Within r²SCAN+U, NiBiSr2O6 (space group #87) (temperature: 300 K) is found to have a median free path ℓ of the phonons that carry heat of 6.7 nm, a median phonon group velocity (heat-carrying modes) of 2.4 km/s and a median phonon lifetime (heat-carrying modes) of 2.8 ps.
TiSc2CaO6 (space group #146) (temperature: 300 K) was studied in r2SCAN, where its median free path ℓ of the phonons that carry heat equals 57 nm, its median phonon group velocity (heat-carrying modes) equals 4.4 km/s and its median phonon lifetime (heat-carrying modes) equals 9.7 ps.
Within r2SCAN, CdBiS2Br (space group #12) (temperature: 300 K) is found to have a median free path ℓ of the phonons that carry heat of 8.3 nm, a median phonon group velocity (heat-carrying modes) of 1.5 km/s and a median phonon lifetime (heat-carrying modes) of 6.4 ps.
Within r2SCAN, NaErPO4F (space group #12) (temperature: 300 K) is found to have a median free path ℓ of the phonons that carry heat of 12 nm, a median phonon group velocity (heat-carrying modes) of 3.2 km/s and a median phonon lifetime (heat-carrying modes) of 3.4 ps.
LaSiO3F (space group #190) (temperature: 600 K) was studied in r2SCAN, where its median free path ℓ of the phonons that carry heat equals 6.3 nm, its median phonon group velocity (heat-carrying modes) equals 2.7 km/s and its median phonon lifetime (heat-carrying modes) equals 2.7 ps.
LaTi(PO4)2 (space group C2) (at 600 K) was studied in r²SCAN+U, where its median free path ℓ of the phonons that carry heat equals 4.5 nm, its median phonon group velocity (heat-carrying modes) equals 2.9 km/s and its median phonon lifetime (heat-carrying modes) equals 1.6 ps.
MnSrSbO6 (space group #149) (temperature: 300 K) was studied in r²SCAN+U, where its median free path ℓ of the phonons that carry heat equals 14 nm, its median phonon group velocity (heat-carrying modes) equals 2.5 km/s and its median phonon lifetime (heat-carrying modes) equals 5.5 ps.
Within r2SCAN, aluminum phosphite (Al2(HPO3)3) (space group #176) (temperature: 300 K) is found to have a median free path ℓ of the phonons that carry heat of 46 nm, a median phonon group velocity (heat-carrying modes) of 3.5 km/s and a median phonon lifetime (heat-carrying modes) of 10 ps.